DFT results

formula; space group; case; functional; result
NbTlLi2O4; I-42m; -; r2SCAN meta-GGA; effective mass of electrons 0.60 m₀
NaCs2SbO4; I-4; at a pressure of 1.5 GPa; HSE06 hybrid DFT; calculated Eg^dir 4.615 eV
MgSnPb3Te5; R3m; -1% [11-20] uniaxial strain; DFT (PBEsol); calculated band gap 0.34 eV
As2S2Se; R-3m; +1.5% biaxial strain in (0001), no Poisson relaxation; rev-vdW-DF2; "hole conductivity effective mass (directional harmonic mean) 0.418 m₀; total energy per atom referenced to zero strain 4.203 meV per atom; avg. in-plane stress (+ = tension) 2.102 GPa"